Calculated properties

compound & symmetry & case & method & remark & EA [eV] \\
\hline
(001) FeK$_{3}$O$_{3}$ surface & C2/m, #12 & terminated by a half-occupied layer of K over K, from the bulk band edges & r2SCAN+U & The ionisation energy lies outside the usual range, so it may be wrong & -0.98 \\